Computed values

r2SCAN+rVV10 run on amorphous hydrogenated silicon carbonitride (a-SiCN:H) containing 21 at.% hydrogen (Si46N32C26H28 model), one CH4 molecule, at one cell's bottleneck, in a ring of 10 Si, 4 C and 6 N atoms, centred 1.18 Å from the nearest atom of the undisturbed glass, closest contact H to H 1.65 Å (remark: the glass is a bond-switching model; for the intact gas, which may also react with the glass) finished: hopping distance for the barrier crossing = 6.5 angstrom, maximum net displacement of a glass atom in the jump over the barrier = 0.5 angstrom, activation energy for that single hop out of the shallower well (coarser computational settings) = 1.94 eV, ETS − E(deeper site) for that single hop at coarser settings = 2.72 eV
r2SCAN on r2SCAN+rVV10 geometries run on clean NiAl(110) slab, C atom (in CH3; bonded to 3 H, and to Al and 2 Ni of the surface) of reacted GaMe3 (split into C2H6Ga (on Ni) and CH3 (on Al and Ni)), coverage 1.08 per nm² (remark: other products may be lower) finished: Bader charge on C in the ground state = -0.71 e, Bader charge of C with the core hole (hole charge included) = -1.34 e, number of electrons gained by the adsorbate on core-hole formation from Bader analysis, which overestimates the charge transfer = 0.57
B3LYP-D4/C-PCM with no outer waters run on aqueous [Ce(OH)3(H2O)4]⁺, pentagonal bipyramidal, singlet finished: shortest distance from Ce to a coordinated hydroxide oxygen = 2.144 angstrom, longest Ce–OH bond length = 2.152 angstrom, d_min(Ce–OH2) = 2.562 angstrom, d_max(Ce–OH2) = 2.610 angstrom
HSE06 ΔSCF on r2SCAN geometries run on sinoite (Si2N2O), point defect Sb_Si, charge +1, atom: O with 1 Si at 1.66 Å and 1 Sb at 1.87 Å, 1.9 Å from the defect (remark: such values missed their lab check) finished: O 1s core-level shift relative to the perfect crystal = 0.97 eV
DFT-r2SCAN run on low-density a-InGaZnO4 model with ρ = 5.24 g·cm⁻³, Ga atom (neighbours O at 1.86, 1.86, 1.91 and 1.92 Å; nearest metal Ga at 2.97 Å; 5.27 Å from the defect) at an O vacancy (charge +1; the missing O was bonded to 1 In and 2 Zn; nearest metals Zn at 1.7 Å, In at 2.2 Å, Zn at 2.3 Å, Zn at 3.7 Å and In at 4.0 Å) (remark: a learned potential made the glass; this form is never the stable one in HSE06) finished: s contribution to the local spin moment in the PAW sphere = 0.002 electrons, p-orbital spin population in the atom's PAW sphere = 0.001 electrons, d-orbital spin population in the atom's PAW sphere = 0.001 electrons
PBE0-D3(BJ) run on gaseous ReO3Br finished: Re-O bond length (central atom to ligand) = 1.686 angstrom, Re-Br bond length (central atom to ligand) = 2.369 angstrom, intrinsic atomic orbital charge on the central Re = 1.91 e, atoms-in-molecules (AIM) charge of the central Re atom = 2.72 e
HSE06-D3(BJ)//r2SCAN+rVV10 run on amorphous SiO2 with 4.1 OH per nm², carrying the product of Ru(chd)(CO)3 → Ru(chd)(CO)2* + CO, reaction Ru(chd)(CO)2* + H2 → Ru(chd)(CO)(H2)* + CO (with the co-reactant's H-H bond parted), 1.45 nm² cell (remark: not checked against measurements; one patch of a glass that a learned potential made; the precursor's own reaction is doubtful; the slab has a lower form) finished: E(adsorbed products) − E(separated reactants) = 1.10 eV, overall reaction energy, separated reactants to separated products = 1.23 eV, desorption energy of the gaseous by-product = 0.13 eV
transition-state theory on r2SCAN+rVV10 run on bare NiSi(010) surface, indexed in Pnma with b as the shortest axis, reaction aniline → NHPh* + H* (by N-H scission), 1.13 nm² cell, gas at 10 Pa (remark: this method missed its lab check on sticking probabilities; the slab has a lower form) finished: activation energy for reaction out of the adsorbed state from the Arrhenius equation at 250 °C = 0.80 eV, log10 of the pre-exponential factor for the reaction from the adsorbed state in s⁻¹ at 250 °C = 12.9, log10 of the forward rate constant from the adsorbed state (s⁻¹) at 250 °C = 5.2, lg(k_rev/s⁻¹), T = 250 °C = 12.1, lg of the reactive collision probability at the surface at 250 °C = 0.0
r2SCAN with HSE06 band edges run on alpha-Ge, point defect Na_Ge (remark: an unsure finite-size correction; this method missed its lab check on levels) finished: ZPL for capture of a valence-band hole (initial charge state -3) = 0.49 eV, Franck-Condon shift dFC for capture of a hole by a center of charge -3 = 0.15 eV, average phonon energy ⟨ħω⟩ for hole trapping at a defect of charge -3 = 18 meV, lower limit on the Huang–Rhys factor for hole capture by a center of charge -3 = 8.5, classical energy barrier for hole capture by multiphonon emission at charge -3 = 0.19 eV, emission FWHM at room temperature for hole capture in charge state -3 = 0.21 eV
r2SCAN+rVV10 on r2SCAN geometries run on Al (Fm-3m), (111) cleavage through a layer of substitutional In on Al sites, 3.63 In per nm² or 1 per 4 primitive cells of the plane, neutral cell, cut between atomic planes 2.30 Å apart (remark: not checked against measurements) finished: Griffith work of fracture after relaxation (both fracture surfaces together) = 1.686 J/m²
PBEsol + dilute-defect thermodynamics run on HfSi (Pnma), 0.2 at.% excess Si (remark: the same calculation in r2SCAN missed its lab check on diffusion in compounds) finished: effective activation energy of Si vacancy diffusion along the c axis at 300 °C (formation + migration) = 7.38 eV, effective activation energy for diffusion along c via the Hf antisite-vacancy pair at 300 °C (formation + migration) = 14.15 eV, apparent activation energy for diffusion parallel to c by the Si interstitial mechanism at 300 °C, formation and migration energies combined = 4.73 eV
HSE06 on r2SCAN+rVV10 geometries run on vacuum-separated ZrO2 (100) slab containing 6 cation layers and constructed from the monoclinic structure (space group P21/c), with 1 × (O replaced by 2 F) on each face per 28 Å² cell (remark: not checked against measurements; the k-mesh can miss a band edge) finished: E_vac − E_CBM(bulk) averaged over both faces = 4.55 eV
optB88-vdW//rev-vdW-DF2 run on surface reaction NH3* + O* ⟶ NH2* + OH* on the Ru(0001) slab (remark: not checked against measurements) finished: ΔE of reaction with adsorbates at infinite separation = 0.58 eV
DFT-HSE06 run on hexagonal La2O3, point defect V_La, net spin 1 μB at charge 0 and 0 μB at charge -1, in a metastable form at charge 0 (remark: the same atoms are lower as another defect; such values missed their lab check) finished: ħω_eff, charge state q = 0, along the 0/-1 configuration coordinate = 20 meV, Franck–Condon energy EFC in final charge state -1, from the ground-state geometry of initial charge state 0 = 1.20 eV, electron–phonon coupling strength (Huang–Rhys factor) in charge state -1, from the geometry of charge state 0 = 41, ħω_eff, charge state q = -1, along the 0/-1 configuration coordinate = 24 meV, 0 K emission peak width (FWHM) for capture of a CBM electron by the 0 charge state = 0.47 eV
scalar-relativistic r2SCAN run on isolated neutral W–Au diatomic system, lowest electronic state found, positive if the Au end is positive finished: dipole moment with the atoms 1.6 Å apart = -2.47 D, dipole moment with the atoms 1.8 Å apart = -1.26 D, dipole moment with the atoms 2 Å apart = -1.00 D, dipole moment with the atoms 2.2 Å apart = -1.16 D, dipole moment with the atoms 2.4 Å apart = -1.55 D
PBE0-D3(BJ)//ωB97X-D3(BJ) run on the gas-phase dissociative electron attachment e⁻ + RhMe(CO)3 → Rh(CO)3⁻ + CH3 (remark: not checked against measurements) finished: thermodynamic threshold (T = 0 K) = 0.00 eV
r2SCAN+rVV10 run on noncentrosymmetric orthorhombic Pca2₁ polymorph of HfO2, (001) film at -1% biaxial strain, uniform polarization reversal with oxygen crossing the cation planes, through Pbcm finished: mean anion displacement between the two polarization states, relative to the cations = 0.681 angstrom, anion effective charge Z_eff averaged over its displacement = -2.01 e
DFT-r2SCAN run on c-Si, point defect C_i, in the lowest form on its migration path (remark: this method missed its lab check) finished: V_rel (q = 0) = 7.9 Å3
RPBE ΔSCF on r2SCAN+rVV10 geometries run on gaseous hafnium tetrafluoride (HfF4), Hf atom (bonded to 4 F), isolated molecule (remark: its lab check passed, but lacked some of these elements; its calibration, in a metal, may not carry over; less sure for a transition metal in a compound) finished: vacuum-referenced Hf 4f7/2 core-level binding energy calibrated against one experimental peak = 24.80 eV
LAK on r2SCAN geometries run on amorphous multicomponent oxide with In, Ga and Zn cations in a mole ratio of 1:3:2, O atom (bonded to 1 In, 1 Ga and 1 Zn; 2.50 Å from the defect) at interstitial H (charge -1; as H on metal; nearest metals In at 1.8 Å, Zn at 2.0 Å, In at 2.8 Å, Ga at 2.9 Å and Zn at 3.2 Å) (remark: such values missed their lab check; a learned potential made the glass; usually not the lowest form at this charge) finished: oxygen-17 quadrupolar coupling C_Q = 5.16 MHz
optB88-vdW//rev-vdW-DF2 run on reaction Ti(C6H6)2* → Ti(cyclo[CCHCHCHCHCH])(C6H6)* + H* on Al-terminated Al3Ti(110) (remark: the same calculation in rev-vdW-DF2 missed its lab check; the barrier may be too low, as DFT didn't follow the whole path) finished: activation energy (Ea) relative to the adsorbed reactant state = 0.73 eV, transition-state energy referenced to the vapor-phase reactant = -0.16 eV
HSE06 ΔSCF run on SiO2/4H-SiC (polar faces), added C atom (bonded to 4 C at 1.66 to 1.67 Å; 6.4 Å into the 4H-SiC from the interface at the C face (000-1) of 4H-SiC) at C on Si's site (charge 0; 6.4 Å into the 4H-SiC from the interface at the C face (000-1) of 4H-SiC) in a stack (remark: atoms' shifts narrowly missed their lab check; one small model of the interface) finished: C 1s core-level shift relative to the mean binding energy inside defect-free 4H-SiC = 3.45 eV
ωB97M-V//ωB97X-D3(BJ) run on electron-attachment-induced cleavage of vapor-phase GeF(OH) into neutral Ge(OH) and the atomic fluorine anion (remark: not checked against measurements) finished: thermodynamic threshold (T = 0 K) = 2.34 eV
r2SCAN+rVV10 run on Co_5 cluster on the bare (0001) surface of θ-TaN with Ta as the outermost layer, unreacted with the surface (remark: this method missed its lab check; the slab's magnetism may be an artefact; its magnetic state differs between methods) finished: energy of the heaped or upright form less the flat-lying form = 1.67 eV